Computed values

CaAuGa in Pnma was studied in PBEsol, where its B0 equals 73 GPa. marcasite LiO2 was studied in r2SCAN, where its B0 equals 54 GPa. Within r2SCAN+rVV10, orthorhombic CaAu2 in Imma, No. 74 is found to have a B0 of 81 GPa. Within r2SCAN, PtGaSn in F-43m is found to have a B0 of 118 GPa.